{"formula": "a-InGaZnO₄ cooled at a rate of 3 × 10¹² K/s", "case": "O atom (bonded to 2 In and 2 Zn; to 1 In and 2 Zn without the defect; 4.00 Å from the defect) at an O vacancy (charge 0; the missing O was bonded to 2 Ga and 1 Zn; nearest metals Ga at 1.4 Å, Zn at 1.4 Å, Ga at 2.1 Å, Zn at 3.5 Å and Zn at 3.6 Å)", "xc": "r2SCAN", "remark": "not checked against measurements; a learned potential made the glass; with the core hole its sign may differ", "O 1s BE shift (initial state only) vs. mean O BE of the defect-free film [eV]": -0.23, "initial-state oxygen 1s core-electron binding energy minus that of the same atom without the defect [eV]": 0.13}